Computed values

GGA-PBEsol predicts that orthorhombic LaPtNi2Pd2 (space group #65) has an electronic DOS in a window of about ±0.4 eV centered on the Fermi energy of 0.962 states/eV per atom, a shear modulus (VRH average) of 69.02 GPa, an isotropic Young's modulus in the Voigt–Reuss–Hill (VRH) scheme of 181.5 GPa, a mixing enthalpy with respect to Cmmm LaPtPd4 and Cmmm LaPtNi4 of 15.25 meV per atom, a VRH Poisson's ratio of 0.315 and a longitudinal sound speed in the polycrystalline material of 4.765 km/s.
r2SCAN meta-GGA gives the Li_Mg defect in antiperovskite MgCo3C (1 of 8 replaced) an electronic DOS in a window of about ±0.4 eV centered on the Fermi energy of 0.576 states/eV per atom, a spin polarisation near the Fermi level of -7.93 % and a maximum spin magnetic moment on a single atom of 0.986 μ_B.
BEEF-vdW gives hexagonal Zr5Pb3O (space group #193) an electronic DOS in a window of about ±0.4 eV centered on the Fermi energy of 0.551 states/eV per atom.
HSE06 hybrid DFT gives the H_i⁰ defect in tetragonal Cu3BiS4 (space group #121) (32-atom supercell) an electronic DOS in a window of about ±0.4 eV centered on the Fermi energy of 0.371 states/eV per atom.
BEEF-vdW gives tetragonal RhCu (space group #141) an electronic DOS in a window of about ±0.4 eV centered on the Fermi energy of 1.183 states/eV per atom.
r²SCAN+rVV10 gives orthorhombic TaRhNi2 (space group #38) an electronic DOS in a window of about ±0.4 eV centered on the Fermi energy of 0.450 states/eV per atom.
optB88-vdW predicts that the Ag_Ru defect in tetragonal Ta6VRu (space group #139) (1 of 4 replaced) has an electronic DOS in a window of about ±0.4 eV centered on the Fermi energy of 0.972 states/eV per atom.
SCAN+rVV10 predicts that the P_N defect in rhombohedral Hf2InN (space group #166) (1 of 7 replaced) has an electronic DOS in a window of about ±0.4 eV centered on the Fermi energy of 0.373 states/eV per atom.